DFT results

[r2SCAN] Nb2LiNaO6 (R3), F dopant on an O site (F_{O}) (3-fold site), 1/24 substitution (remark: doubtful: it includes the strain energy of another functional's geometry): substitution energy = 0.1 eV
[PBE] PbAl2GeI2, Sn dopant on a Ge site (Sn_{Ge}) in a sheet, 1/4 substitution: lattice constant a = 4.093 Å, height between the outermost atoms = 8.826 Å, mean distance from the doped site to its 6 nearest neighbours = 2.953 Å, change in area per atom = 1.108 %